Simulation summary

| Crystal | Space group | Case | Functional | Result |
|---|---|---|---|---|
| CsK3Au3 | P63/m | - | r²SCAN | share of sunlight that a flat surface absorbs 71 %; transmittance of daylight through a film 200 nm thick 0.0 %; ratio of the second-greatest to the greatest of the three principal plasma energies 0.35 |
| LiMg2Pt2P2 | No. 115 | - | r²SCAN | share of sunlight that a flat surface absorbs 56 %; plasmonic quality −ε1/ε2 at 633 nm 0.00; reflectance at 633 nm 35 %; transmittance of daylight through a film 10 nm thick 44 %; contrast of the reflectance between polarisations at 633 nm 4 points; ratio of the second-greatest to the greatest of the three principal plasma energies 1 |
| Pd6SnPo2 | No. 107 | - | r²SCAN | share of sunlight that a flat surface absorbs 36 %; plasmonic quality −ε1/ε2 at 633 nm 0.42; reflectance at 633 nm 63 %; transmittance of daylight through a film 10 nm thick 26 % |
| PdTl2 | No. 140 | - | r2SCAN+rVV10 | share of sunlight that a flat surface absorbs 28 %; plasmonic quality −ε1/ε2 at 633 nm 1.06; reflectance at 633 nm 75 %; transmittance of daylight through a film 10 nm thick 27 %; contrast of the reflectance between polarisations at 633 nm 9 points |
| Li4PdPt3 | P-6m2 | - | r²SCAN | share of sunlight that a flat surface absorbs 37 %; plasmonic quality −ε1/ε2 at 633 nm 0.96; reflectance at 633 nm 59 %; transmittance of daylight through a film 10 nm thick 52 % |
| Li2SrCd2 | No. 139 | - | r2SCAN+rVV10 | share of sunlight that a flat surface absorbs 22 %; plasmonic quality −ε1/ε2 at 300 nm 0.80 |
| ZrNi2P2 | No. 139 | - | r²SCAN | share of sunlight that a flat surface absorbs 43 %; plasmonic quality −ε1/ε2 at 633 nm 0.00; reflectance at 633 nm 53 %; contrast of the reflectance between polarisations at 633 nm 7 points; ratio of the second-greatest to the greatest of the three principal plasma energies 1 |
| Mg2PtSi | No. 194 | - | r²SCAN | share of sunlight that a flat surface absorbs 52 %; plasmonic quality −ε1/ε2 at 633 nm 0.00; reflectance at 633 nm 48 %; transmittance of daylight through a film 10 nm thick 26 %; contrast of the reflectance between polarisations at 633 nm 8 points; ratio of the second-greatest to the greatest of the three principal plasma energies 1 |
| LiZn2 | Fd-3m | - | r²SCAN | share of sunlight that a flat surface absorbs 24 %; plasmonic quality −ε1/ε2 at 250 nm 1.57; reflectance at 250 nm 65 %; transmittance of daylight through a film 10 nm thick 20 %; contrast of the reflectance between polarisations at 250 nm 0 points |
| MgAl2 | No. 141 | - | r²SCAN | share of sunlight that a flat surface absorbs 13 %; plasmonic quality −ε1/ε2 at 633 nm 1.43; reflectance at 633 nm 85 %; transmittance of daylight through a film 10 nm thick 10 % |
| Li13Sn5 | P-3m1 | - | r²SCAN | share of sunlight that a flat surface absorbs 52 %; plasmonic quality −ε1/ε2 at 800 nm 0.00; reflectance at 800 nm 47 %; transmittance of daylight through a film 10 nm thick 44 %; contrast of the reflectance between polarisations at 800 nm 13 points; ratio of the second-greatest to the greatest of the three principal plasma energies 1 |
| MgCuGa | No. 62 | - | r2SCAN+rVV10 | share of sunlight that a flat surface absorbs 28 %; plasmonic quality −ε1/ε2 at 633 nm 0.49; reflectance at 633 nm 68 %; transmittance of daylight through a film 10 nm thick 18 %; contrast of the reflectance between polarisations at 633 nm 6 points; mean ε2 of the transitions between bands from 800 to 2500 nm 54.0 |
| NiTa2Se5 | Cmcm | wavelength: 633, thickness: 10 | r2SCAN+rVV10 | share of sunlight that a flat surface absorbs 62 %; share of daylight that a film 10 nm thick passes 38 %; width of the hyperbolic range of photon energy 0.25 eV |
| BaIn2Pb2 | C2/m | - | r²SCAN | share of sunlight that a flat surface absorbs 36 %; plasmonic quality −ε1/ε2 at 532 nm 0.33; reflectance at 532 nm 63 %; transmittance of daylight through a film 10 nm thick 19 %; contrast of the reflectance between polarisations at 532 nm 19 points |
| Nb2PdAl3 | No. 194 | - | r2SCAN+rVV10 | share of sunlight that a flat surface absorbs 42 %; plasmonic quality −ε1/ε2 at 633 nm 0.00; reflectance at 633 nm 54 %; transmittance of daylight through a film 10 nm thick 21 %; contrast of the reflectance between polarisations at 633 nm 4 points; mean ε2 of the transitions between bands from 800 to 2500 nm 44.6 |
| LiMg2Ga3 | No. 164 | - | r²SCAN | share of sunlight that a flat surface absorbs 20 %; plasmonic quality −ε1/ε2 at 300 nm 2.03; reflectance at 300 nm 79 %; transmittance of daylight through a film 10 nm thick 16 %; contrast of the reflectance between polarisations at 300 nm 12 points |